ZrAuZn4 (space group P6/mmm), (0001) surface, ending in half a plane of Au over 2 Zn | r2SCAN meta-GGA | outer atoms move out from slab middle (Au) -0.36 Å
(001) Al2 Ca3 Cu4 surface (space group C2/m, monoclinic), Ca-terminated, with Cu beneath | r2SCAN meta-GGA | outer atoms move out from slab middle (Ca) 0.12 Å
(010) C2H2AgClN2S2 surface (space group P212121, orthorhombic), terminated by H (out of NH), with Cl, S, AgC, N (out of NH) and C beneath | r2SCAN+rVV10 | outer atoms move out from slab middle (H) 0.01 Å
Cu2ZnSnS4 (space group Pmn21), (210) surface, ending in Cu2ZnSnS4 over Cu2ZnSnS4 | r2SCAN meta-GGA | outer atoms move out from slab middle (Sn) 0.43 Å | outer atoms move out from slab middle (Zn) -0.56 Å | outer atoms move out from slab middle (Cu) -0.62 Å
(010) double perovskite La2ZnRhO6 surface, terminated by half a layer of O, with half a layer of O, La, O, ZnRh, O, La, 2 O, 2 O and La beneath | r2SCAN meta-GGA | outer atoms move out from slab middle (O) -0.16 Å
Th5Bi3 (space group P63/mcm), (0001) surface, ending in half a plane of Th over Th3Bi3 | r2SCAN+rVV10 | outer atoms move out from slab middle (Th) -0.12 Å
(10-10) Ga1 La1 Zn1 surface (space group P63/mmc, hexagonal), terminated by half a layer of La, with ZnGa beneath | r2SCAN meta-GGA | outer atoms move out from slab middle (La) -0.04 Å
(10-11) NiAs-type titanium arsenide surface (space group P63/mmc, hexagonal), terminated by half a layer of Ti, with As beneath | r2SCAN meta-GGA | outer atoms move out from slab middle (Ti) -0.49 Å
(10-10) yttrium scandate surface (space group P63/mmc, hexagonal), ScO2-terminated, with Y2O2 beneath | r2SCAN meta-GGA | outer atoms move out from slab middle (Sc) -0.22 Å | outer atoms move out from slab middle (O) -0.01 Å
(101) dicalcium cuprate surface (space group Immm, orthorhombic), Ca-terminated, with O beneath | r2SCAN meta-GGA | outer atoms move out from slab middle (Ca) -0.25 Å
(110) C1 Ti3 Zn1 surface (space group Pm-3m, cubic), terminated by half a layer of Ti, with TiZnC beneath | r2SCAN meta-GGA | outer atoms move out from slab middle (Ti) -0.42 Å
(001) As1 Cr1 Mn1 surface (space group P4/nmm, tetragonal), Mn-terminated, with As beneath | r2SCAN meta-GGA | outer atoms move out from slab middle (Mn) -0.17 Å